When NiCuZnAl (F-43m) is calculated with DFT (LDA), the calculated energy band gap is 0.00 eV.
We ran DFT-PBEsol on PbSnSr4S6 (C2) and found that its m_h* (harmonic average over directions) is 1.171 mₑ, its optical transition energy (median) is 4.370 eV and its enthalpy of mixing ΔH_mix from the C2/c end members Sr2SnS3 and Sr2PbS3 is 0.119 meV atom⁻¹.
When Ti substituting for Cd in wurtzite CdSe (P63mc) (5.56% Ti) is calculated with PBEsol+DMFT, the largest screened d-shell local moment in the paramagnetic phase is 1.926 μB and the largest unscreened (instantaneous) d-shell local moment is 2.115 μB.
When a substitutional tellurium impurity at the bismuth site (site 2 of 2) in BiBaO3 (P-1) (1 out of 6) is calculated with DFT-r2SCAN, the near-Fermi-level density of states (DOS, window half-width ≈ 0.4 eV) is 0.092 states/eV per atom.
We ran HISS on the (110) GaCoMnNb surface (F-43m) (d_slab = 4.2 Å) (remark: doubtful) and found that its electron affinity χ is 4.20 eV.
We ran DFT-HSE06 on the (010) Sn4Ir surface (Ccce) (d_slab = 5.7 Å) (remark: doubtful) and found that its near-Fermi-level density of states (DOS, window half-width ≈ 0.2 eV) is 0.523 states/eV per atom.
When CuNiCo5 (R3m) is calculated with PET-OMat-S (machine-learned potential), the elastic constant C44 is 73.83 GPa, the Hill-averaged Poisson ratio is 0.287, the polycrystalline P-wave velocity is 5.713 km/s, the polycrystalline shear wave velocity is 3.124 km/s and the Debye temperature (elastic) is 466.7 K.
When a neutral cobalt vacancy defect (site 1 of 3) in Al6Co3RhRu2 (Pm) (vs. pure elements, 36 atoms/cell) is calculated with r2SCAN+rVV10 (remark: doubtful: it includes the strain energy of another functional's geometry), the ΔE_f is 1.53 eV.
When the (010) MnIr2Te6 surface (C2/m) (d_slab = 5.9 Å) is calculated with DFT-HSE06, the near-Fermi-level density of states (DOS, window half-width ≈ 0.2 eV) is 0.270 states/eV per atom, the near-E_F spin polarization is 5.97 % and the maximum local spin moment is 4.383 μB.
We ran DFT-PBEsol on a neutral cobalt antisite on the hafnium site in Al2Co2Ir2MnHf (P-4m2) (vs. pure elements, 32 atoms/cell) and found that its ΔE_f is 2.57 eV.
We ran DFT-PBEsol on FeCoPt4Ni2 (I4/mmm) and found that its cell parameter a is 3.779 Å, its cell parameter along the c axis is 14.56 Å, its crystallographic density D_x is 16.17 g cm⁻³, its mean NN distance is 2.621 Å and its shortest nearest-neighbor distance is 2.621 Å.
When Fe2Si (P4/mmm) is calculated with vdW-DF2, the net spin moment is 0.76 Bohr magnetons per atom.
When Lu2PbCl2 (R-3m) is calculated with r2SCAN+D3(BJ), the enthalpy of formation is -1.55 eV atom⁻¹.
When a substitutional chlorine impurity at the sulfur site in a sheet of TaSSe (1 out of 12) is calculated with DFT-PBEsol (remark: doubtful), the workfunction is 5.64 eV.
When a neutral silicon vacancy defect in Pd2Ca2Si (Fdd2) (vs. pure elements, 30 atoms/cell) is calculated with DFT-PBEsol, the ΔE_f is 2.51 eV.
We ran DFT-PBEsol on a (101) film of Pt4AgCu5 (about 8 Å thick ({501} on the underlying tetragonal axes), with Ni for the outermost Cu) and found that its net spin moment is 0.05 Bohr magnetons per atom.
When Ga2HgSe2Te2 (C2) is calculated with DFT-PBEsol, the atomic volume is 28.5 Å^3/atom.
We ran vdW-DF3-opt2 on Al3RuTi2 (P63/mmc) and found that its near-Fermi-level density of states (DOS, window half-width ≈ 0.4 eV) is 0.939 states/eV per atom.
When the (100) surface of CaTl2Br4 (C2/m) (6.1 Å film) is calculated with HSE06+BSE, the E_b^exc of the direct-exciton ground state is 1.496 eV and the excitation energy of the lowest-lying bright excitonic state is 2.920 eV.
When the (11-20) surface of Ti2AlC (R3m) (9.1 Å film) is calculated with EV93, the workfunction is 2.66 eV.
We ran DSH on a substitutional chlorine impurity at the fluorine site (site 4 of 6) in Bi2BaF12 (P-1) (1 out of 24) and found that its calculated energy of the lowest unoccupied state relative to the highest occupied state is 5.790 eV.
When Sn5GeSe12 (C2) is calculated with DFT-r2SCAN, the m_h* (harmonic average over directions) is 1.962 mₑ.
We ran DFT-PBEsol on Ni5Pt2Fe5 (C2/m) and found that its atomic volume is 11.6 Å^3/atom.
When V6PdPtGe4 (Pm) is calculated with PET-OMat-S (machine-learned potential), the bulk modulus is 161 GPa.